Formula	Space group	System	Theory	Average distance between the defect S atom and 2 neighboring O atoms [angstrom]	Total spin magnetic moment [μB]
monoclinic HfO2	No. 14	pair made of S incorporated on the O sublattice and Mg incorporated on the Hf sublattice, C1-symmetric defect at the 3-fold O site, q = +2	DFT-r2SCAN	1.594	0